1. amine-functionalized monoclinic HfO2(001) (3.8 bridging NH2 per nm², 3.8 bridging OH per nm²), band of the antisymmetric N-H stretch of NH2 bonded to two Hf (2 modes per cell) at the reacting site before the step N-H* + MoO2Cl2 → N-MoO2Cl* + HCl, cell area 1.1 nm²: rev-vdW-DF2 (remark: not checked against measurements) infrared intensity (per cell, field normal to the surface) 2.4 km/mol